Computed values

## Si(100)-(2×1), with one F on each dimer atom, etch step (*Ge)(*Si)(*SiF)SiF + F2(g) → (*Ge)(*SiF)SiF2 + *SiF (F2 breaking the Si-Si back bond; Ge in place of one of the site's Si neighbours), 1.18 nm² cell
HSE06-D3(BJ)//r2SCAN+rVV10 results
remark: its k-points omit Γ, so the gap may be too wide
calculated band gap of the thin slab before the reaction step, including surface states: 1.88 eV
energy of the highest occupied state of the initial slab, referenced to vacuum: -7.08 eV
E_LUMO − E_vac of the slab before reaction: -5.20 eV
calculated thin-slab band gap including surface states after the reaction step and removal of any gaseous product: 2.08 eV
highest occupied eigenvalue of the reacted slab, referenced to the vacuum level, with no gas-phase products present: -7.24 eV
lowest unoccupied orbital energy ε_LUMO of the slab relative to E_vac (post-step, any volatile product removed): -5.16 eV

## amorphous SiO2 with a surface concentration of 1.4 free –OH sites/nm², etch step (*O)SiF3 + HF(g) + H2O(g) → *OH + H2O(g) + SiF4(g) (HF breaking the last Si-O back bond, with H2O as the proton's relay; once the site has reacted with 2 HF), at the Si that starts bonded to F at 1.56, F at 1.57, F at 1.58 and O at 1.59 Å, whose 1.59 Å bond breaks, 1.45 nm² cell
HSE06-D3(BJ)//r2SCAN+rVV10 results
remark: one patch of a glass that a learned potential made; one site of one small amorphous model; the saddle covers only a later part of the step; the surface is metastable, as it has a lower form
calculated energy gap Eg of the thin slab with its surface states at the transition state: 6.93 eV

## (0001) surface of β-Si3N4 covered with NH2 (6.0 nm⁻²) and NH (6.0 nm⁻²), reaction N-H* + SiH3(NiPr2) → N-SiH2(NiPr2)* + H2 (first ligand exchange), 1.50 nm² cell
HSE06-D3(BJ)//r2SCAN+rVV10 results
calculated thin-slab band gap including surface states before the reaction: 4.14 eV
energy of the slab's highest occupied state with respect to vacuum prior to reaction: -4.87 eV
vacuum-referenced LUMO level of the slab prior to the reaction: -0.73 eV
calculated band gap Eg of the thin slab with surface states at the transition-state geometry: 4.50 eV
calculated thin-slab band gap including surface states after the reaction and removal of any gaseous product: 4.20 eV
position of the slab's highest filled level on the vacuum scale following the reaction and release of any volatile product: -4.97 eV

## (100)-oriented Si0.5Ge0.5 with a 2×1 surface whose dimer atoms each carry one H, etch step (*Si)Ge(OH)3 + H2O(g) → *SiH + Ge(OH)4(g) (H2O breaking the last Ge-Si back bond; once the site has reacted with 2 H2O), at the Ge that starts bonded to O at 1.78, O at 1.79, O at 1.80 and Si at 2.39 Å, whose 2.39 Å bond breaks, 1.22 nm² cell
HSE06-D3(BJ)//r2SCAN+rVV10 results
remark: its k-points omit Γ, so the gap may be too wide; one random arrangement of the alloy; the saddle covers only part of the step
calculated energy gap Eg of the thin slab with its surface states at the transition state: 1.84 eV